r2SCAN meta-GGA predicts that Zr4CoAg (P4/mcc, tetragonal) has a magnetic moment per atom of 0.00 μB/atom.